Simulation summary

formula & case & theory & remark & 0 K thermochemical threshold energy [eV] \\
\hline
gas-phase dissociative ionization e⁻ + ZnCl(Me-amd) → ZnCl + Me-amd⁺ (rearranged) + 2 e⁻ & Me-amd: N,N'-dimethylacetamidinato & PBE0-D3(BJ)//ωB97X-D3(BJ) & not checked against measurements & 11.76 \\